Simulation summary

Task: estimate the SevenNet-0 (machine-learned potential) result for Cs₃O₄F [I4/mmm].
Answer: bulk modulus K 19 GPa

Q: What does DFT (PBEsol) give for Mg₅SSe₄ [Immm] (remark: doubtful)?
A: The effective mass of electrons is 0.29 m₀.